Simulation summary

| Formula | Symmetry | System | Theory | Calculated bandgap energy [eV] |
|---|---|---|---|---|
| Hf4Se (100) surface | I-42d | 16.5-Å-thick slab | HSE06 | 0.00 |
| Sc2Au3Ag | P4mm | (110) surface, 7.4 Å film | HSE06 | 0.00 |
| AlCu2Ba (010) surface | Pmmn | 6.9-Å-thick slab | HSE06 | 0.00 |
| Lu6AsS4 | Cmcm | - | r²SCAN | 0.00 |
| Mo3Ti4 | - | (10-11) slab, t_film ≈ 11 Å, surface ∥ parent {433}_cubic, outermost Ti → Ta | BEEF-vdW | 0.00 |
| SnIr2U2 | P4/mbm | - | BEEF-vdW | 0.00 |
| Zn3TeS2 | Cmc21 | - | GLLB-SC | 2.93 |
| CdZnTe2 | Pmc21 | - | HSE06 | 1.77 |
| Cd2Cs2SPo2 (010) surface | C2/m | 9.4-Å-thick slab | HSE06 | 2.15 |
| Y5LaPSb5 | Cm | - | r²SCAN | 0.00 |
| Ni2MgP2 (100) surface | I4/mmm | 9.6-Å-thick slab | HSE06 | 0.00 |
| AlFeMnTi | F-43m | - | LDA | 0.00 |